Computed values

At the HSE06+D3(BJ) level, an O dangling bond (backed by two Hf) near the interface of amorphous HfO2 on monolayer WS2 (1.2 Å into the amorphous HfO2 from interface 1) (remark: one site in one model; one charge is only metastable; the glass itself may hold the carrier; this method missed its lab check) shows a trap level Et(+1/-1) measured from EV of the WS₂ monolayer of -0.15 eV, a transition level below conduction band of monolayer WS2 (+1/-1) of 2.22 eV, a (+1/-1) charge transition level above the VBM of amorphous HfO₂ of 1.11 eV, a (+1/-1) charge transition level below the CBM of amorphous HfO₂ of 4.44 eV, a trap level Et(0/-1) measured from EV of the WS₂ monolayer of -0.38 eV and a transition level below conduction band of monolayer WS2 (0/-1) of 2.45 eV.